First-principles data

one Se atom on suspended 1H-MoS$_{2}$ monolayer with a closest-spaced top–bottom pair of S vacancies
functional: HSE06-D3(BJ) on r2SCAN+rVV10 geometries
remark: r2SCAN+rVV10 missed the one such barrier measured; bonds of the sheet break open; partly strain, at r2SCAN+rVV10's lattice constant
energy of the penetration transition state with respect to the isolated atom: -2.43 eV
ΔE$_{TS}$ (permeation, pristine-sheet adatom reference): -0.83 eV

freestanding (111)-oriented Hf$_{0.5}$Zr$_{0.5}$O$_{2}$ thin film 6 cation layers thick, cut from the ferroelectric orthorhombic Pca2_1 phase, polar axis c, Hf and Zr in alternate planes, with 1 × (OH⁻ added on the positive face and H⁺ added on the negative face), doped with 1 La for Hf and 1 interstitial H per 45 Å² cell, dopants in the middle layers
functional: PBEsol on r2SCAN+rVV10 geometries
remark: not checked against measurements; sensitive to the arrangement of H; its sign can depend on which middle layer the dopants took
Δ[E$_{vac}$(+P face) − E$_{vac}$(−P face)] on doping: -0.19 eV

Nb [Im$\bar{3}$m], under (110)[001] shear, all other stress components relaxed
functional: r2SCAN
remark: the structure may change to another form before the highest stress; past the first instability in r2SCAN
deformation energy (35% strain in shear): 253.0 meV/atom
deformation energy (38.5% strain in shear): 324.2 meV/atom
deformation energy (40.2% strain in shear): 359.9 meV/atom
deformation energy (42% strain in shear): 394.6 meV/atom

oxidation of the In–As bond in In(OH)$_{2}$(H$_{2}$O)-AsH$_{2}$ (a cluster model of InAs) by aqueous H$_{2}$O$_{2}$ in the presence of H$_{3}$O⁺, 3 additional explicit water molecules, 1 M preassociated etchant, stepwise oxidation
functional: ωB97M-V/SMD//B3LYP-D4
remark: this method missed its lab check; B3LYP-D4 and ωB97M-V disagree, so the saddle may be misplaced; probably too high, as this functional overestimates saddles with a long O-O bond; the metal has fewer neighbors than in many solids, so may react far more easily than its film; the metal may hold too few waters; ωB97M-V's barriers on metals are below measured ones
largest free energy barrier at 25 °C measured from the reactants or any preceding minimum: 109.8 kJ mol⁻¹
lg(k/s⁻¹) per bond from Eyring theory at 25 °C and c(preassociated etchant) = 1 mol/L: -6.4

the reaction Ti(CH3NCH2)(N(CH3)2)* → Ti(N(CH3)2)* + CH3NCH2* on Al-terminated Al3Ti(110) precovered with 8.6 C per nm², 1.4 nm² cell
functional: harmonic transition-state theory on rev-vdW-DF2
remark: this method missed its lab check on clean surfaces' barriers; the surface itself rearranges; the layer rearranges into a higher form than its reference, and a lower one may exist; the layer has a lower arrangement that the search missed; the barrier may be too high, as the path starts above the reactants' lowest state; may include a further rebuilding of the surface
200 °C forward rate constant, log10(k/s⁻¹): -3.4
300 °C forward rate constant, log10(k/s⁻¹): -0.4
400 °C forward rate constant, log10(k/s⁻¹): 1.7

oxidation of the Si-Si bond of SiH$_{2}$-Si by H$_{2}$O$_{2}$ with HF in water, on an edge of a ten-atom silicon cage capped with H as on a (100) face (cluster model), one-step oxidation mechanism, with 3 additional explicit waters, etchant as a preformed complex at 1 M
functional: ωB97M-V/SMD//B3LYP-D4
remark: this method missed its lab check; the change with temperature is unreliable
largest free energy barrier at 80 °C measured from the reactants or any preceding minimum: 134.0 kJ mol⁻¹
lg(k/s⁻¹) per bond from Eyring theory at 80 °C and c(preassociated etchant) = 1 mol/L: -7.0

amorphous In-Ga oxide (In:Ga = 1:2), Ga atom (bonded to 4 O at 1.77 to 1.91 Å), defect-free, quenched sample 5
functional: r2SCAN
remark: such values missed their lab check; a learned potential made the glass
NQCC C_Q for Ga-71: 24.5 MHz
quadrupolar asymmetry parameter η$_{Q}$: 0.38

single Mg adatom on bare CoSi2(111), ending in a Si-Co-Si trilayer
functional: r2SCAN+rVV10
remark: this method missed its lab check on barriers
activation energy for adatom hopping along the easiest direction: 0.798 eV